First-principles data

Ca4Pt2Pd in R-3m | HSE06 | density of states N(E) averaged over approximately EF ± 0.4 eV 0.276 states/eV per atom | GH 24.44 GPa | Hill Young's modulus EH 63.39 GPa | C11 82.52 GPa | C12 36.85 GPa | C13 37.80 GPa
SrCa₃Rh in R-3m, No. 166, Cd-for-Ca substitution, on 1 of 21 sublattice sites | r2SCAN | density of states N(E) averaged over approximately EF ± 0.4 eV 0.723 states/eV per atom
VSiSb in P4/nmm, No. 129, neutral N interstitial defect, periodic cell with 24 atoms | rVV10 | density of states N(E) averaged over approximately EF ± 0.4 eV 0.427 states/eV per atom
HfNb₂AlC₂ in P6₃/mmc, No. 194, Cr-for-Nb substitution, with 25% chromium | rVV10 (remark: doubtful: the run may have ended in a false, metastable or unconverged electronic or spin state) | density of states N(E) averaged over approximately EF ± 0.4 eV 0.492 states/eV per atom | total spin magnetic moment of the cell 0.000 Bohr magnetons | maximum site-projected spin moment 0.000 Bohr magnetons
Ba₄PdSeI₂ in P2/m, No. 10, neutral Pd-site vacancy, periodic cell with 32 atoms | HSE06 | density of states N(E) averaged over approximately EF ± 0.4 eV 0.642 states/eV per atom
In₃GaS₄Te₂ in Cm, No. 8, Cl-for-S substitution (site 4 of 4), on 1 of 12 sublattice sites | EV93 | density of states N(E) averaged over approximately EF ± 0.4 eV 0.105 states/eV per atom
Nb2MoAl3N6 in P3m1, neutral N vacancy (next to 1 Mo and 3 Nb), 48-atom cell | HSE06 (remark: doubtful: the cells may differ in a second way, such as a distortion that only some of them made, so their differences needn't come from the stated change) | density of states N(E) averaged over approximately EF ± 0.4 eV 0.216 states/eV per atom
CeMnNi₄ in F-43m, No. 216, Sm-for-Ce substitution, on 1 of 4 sublattice sites | HSE06 (remark: doubtful) | density of states N(E) averaged over approximately EF ± 0.4 eV 0.502 states/eV per atom | maximum site-projected spin moment 5.530 Bohr magnetons